Simulation summary

At the LDA level, a tetragonal Pd₃Mo₂(101) slab (No. 139) (8.1 Å slab) shows a DOS near E_F (about ±0.2 eV) of 1.065 states/eV per atom.
According to HSE06, a film with its surfaces parallel to the (100) planes of Sc₃SiN (thickness: approx. 9 Å, indexing: ordered cell, substitution: Lu for outermost Sc) has a DOS near E_F (about ±0.2 eV) of 0.626 states/eV per atom.
At the r2SCAN level, a (001) film of Sc2Ti2CBi2 (about 15 Å thick (on the ordered crystal's own axes)) shows a DOS near E_F (about ±0.2 eV) of 0.663 states/eV per atom.
According to LDA, a hexagonal Sn₂Al₃CoLa₃(101̄0) slab (No. 189) (19.2 Å slab) has a DOS near E_F (about ±0.2 eV) of 0.650 states/eV per atom.
According to r2SCAN, a tetragonal NiEuGe₃(100) slab (No. 107) (8.6 Å slab) has a DOS near E_F (about ±0.2 eV) of 0.755 states/eV per atom, an electron spin polarization in an energy window around E_F of 58.78 % and a largest local spin magnetic moment μ_spin of 6.841 μ_B.
According to r2SCAN, the (10-10) surface of Ta6Mo (R-3) (10.5 Å film) has a DOS near E_F (about ±0.2 eV) of 1.094 states/eV per atom.
According to optB88-vdW, a film with its surfaces parallel to the (001) planes of ZnZr₂Mg₂ (thickness: approx. 10 Å, indexing: ordered cell, substitution: Cd for outermost Mg) has a DOS near E_F (about ±0.2 eV) of 0.685 states/eV per atom.
According to PBEsol+D3(BJ), a tetragonal WU₂(100) slab (No. 139) (8.5 Å slab) has a DOS near E_F (about ±0.2 eV) of 2.318 states/eV per atom.
According to LDA, a monoclinic BiSn₃In(010) slab (No. 11) (6.0 Å slab) has a DOS near E_F (about ±0.2 eV) of 0.459 states/eV per atom.
At the HSE12 level, the (11-20) surface of FeCo5Pd2 (P3m1) (6.4 Å film) (remark: doubtful: the cells may be in different spin or electronic states, so their differences needn't come from the stated change) shows a DOS near E_F (about ±0.2 eV) of 0.146 states/eV per atom, an electron spin polarization in an energy window around E_F of 20.51 % and a largest local spin magnetic moment μ_spin of 3.413 μ_B.
According to r2SCAN+SOC, tetragonal Ru₄VSc₃ (No. 123) has a DOS near E_F (about ±0.2 eV) of 0.430 states/eV per atom.
According to OFR2, tetragonal RuThSi₃ (No. 107) has a DOS near E_F (about ±0.2 eV) of 0.363 states/eV per atom.
According to MVS, a fcc cobalt(111) slab (4.0 Å slab) has a DOS near E_F (about ±0.2 eV) of 0.900 states/eV per atom, an electron spin polarization in an energy window around E_F of -73.87 % and a largest local spin magnetic moment μ_spin of 1.818 μ_B.
According to r2SCAN+rVV10, the (110) surface of Co3CuAl4 (P2/m) (11.5 Å film) has a DOS near E_F (about ±0.2 eV) of 0.545 states/eV per atom.
According to r2SCAN, the (11-20) surface of Zr2ZnN (R-3m) (9.8 Å film) has a DOS near E_F (about ±0.2 eV) of 0.511 states/eV per atom.
According to HSE12s, a cubic Ir₆Sc₂B(111) slab (No. 225) (18.4 Å slab) has a DOS near E_F (about ±0.2 eV) of 0.516 states/eV per atom.